DFT results

r2SCAN meta-GGA predicts that a (11-20)-oriented surface of MgHf2C (R3m) (6.5 Å thin film) has an avg. NN distance r_NN of 2.363 Å, an extent of the slab's atomic coordinates along the surface normal of 4.838 Å and a minimum nearest-neighbour distance of 2.086 Å. GGA-PBEsol predicts that Vac_Ca^{0} in Ca2VIr3 (P63/mmc) (relative to the pure elements, supercell of 36 atoms) has a ΔE_f of 2.89 eV. r2SCAN meta-GGA gives Dy substituting for Y (site 2 of 2) in YInO3 (P63cm) (1 in 6) a ΔE_sub of 0.64 eV. r2SCAN meta-GGA gives a (100)-oriented surface of AgCu4 (P4/nmm) (10.8 Å thin film) (remark: doubtful: this method may have relaxed the cell to another structure than the given one) an E_surf of 1.55 J/m^2. GGA-PBEsol gives a (110)-oriented surface of V4Ru3Co (P4/mmm) (6.3 Å thin film) an E_surf of 2.60 J/m^2. r2SCAN+D3(BJ) gives CaLa2Zn (Immm) a volume per atom of 30.6 Å^3/atom. DFT-LDA gives a (101)-oriented surface of VO2(R) (11.9 Å thin film) a magnetization M of 0.25 μB per atom. vdW-DF3-opt1 predicts that Bi substituting for Te (4-fold site) in Sc2Te3 (P-1) (1 in 18) (remark: doubtful: it includes the strain energy of another functional's geometry) has a ΔE_sub of 1.86 eV. GGA-PBEsol predicts that In_Pd in BaPdGa6 (P4/mmm) (site fraction 1/4) has an electronic DOS in a window of about ±0.4 eV centered on the Fermi energy of 0.305 states/eV per atom. r2SCAN meta-GGA gives Zr_Ti in ordered Hf0.75Ti0.25C (C2/m) (site fraction 1/6) an electronic DOS in a window of about ±0.4 eV centered on the Fermi energy of 0.132 states/eV per atom. HSE06 hybrid DFT predicts that Bi substituting for Ge (site 1 of 3) in La2Ni3RhGe4 (C222) (1 in 12) has an electronic DOS in a window of about ±0.4 eV centered on the Fermi energy of 0.493 states/eV per atom. GGA-PBEsol gives W_Mo in Mo2RhCo (P4/mmm) (site fraction 1/16) an electronic DOS in a window of about ±0.4 eV centered on the Fermi energy of 0.719 states/eV per atom. GGA-PBEsol gives a (010)-oriented surface of Ca6O5F (C2/m) (10.1 Å thin film) an E_surf of 1.30 J/m^2. GGA-PBEsol predicts that the (100) surface of NbCoAl (Pnma) (9.0 Å film) has an E_surf of 2.57 J/m^2. GGA-PBEsol predicts that a (010)-oriented surface of ordered Hf0.5Ti1.5Ga (Pmc21) (8.3 Å thin film) has a work function Φ of 4.27 eV. GGA-PBEsol gives Sc2C3N6 (R32) a Debye temperature from elastic constants of 525.2 K. HSE06 hybrid DFT predicts that a (110)-oriented surface of Rb2AcOsO6 (Fm-3m) (6.1 Å thin film) has a work function Φ of 3.27 eV. GGA-PBEsol predicts that V_Mo^{0} (next to 8 Mo) in ordered W0.375Mo0.625 (Im-3m) (32-atom supercell) has an electronic DOS in a window of about ±0.4 eV centered on the Fermi energy of 0.564 states/eV per atom. r2SCAN+rVV10 predicts that Pt5Al (Cmmm) has an electronic DOS in a window of about ±0.4 eV centered on the Fermi energy of 0.684 states/eV per atom. r2SCAN meta-GGA gives a (100)-oriented surface of CeRu2P2 (I4/mmm) (4.0 Å thin film) an avg. NN distance r_NN of 2.405 Å, an extent of the slab's atomic coordinates along the surface normal of 2.825 Å and a minimum nearest-neighbour distance of 2.299 Å. GGA-PBEsol gives Zn_Al (12-fold site) in Ti2Co3Al3 (P4mm) (site fraction 1/12) an electronic DOS in a window of about ±0.4 eV centered on the Fermi energy of 0.641 states/eV per atom. rVV10 predicts that Ta_Hf^{0} (site 3 of 4) in Hf4TaSSe9 (P1) (30-atom supercell) has an electronic DOS in a window of about ±0.4 eV centered on the Fermi energy of 0.279 states/eV per atom. HSE06 hybrid DFT gives B_C in Fe2CoGaC (P2/m) (site fraction 1/6) an electronic DOS in a window of about ±0.4 eV centered on the Fermi energy of 0.260 states/eV per atom, a DOS spin polarization near E_F of 6.42 %, a total spin magnetic moment of the cell of 39.15 Bohr magnetons and a maximum local spin moment of 2.792 Bohr magnetons. HSEsol predicts that BaSrGeO4 (P21/m) has a calculated widest band gap in the vicinity of the Fermi level of 5.339 eV and a calculated electronic gap between occupied and empty levels of 5.339 eV.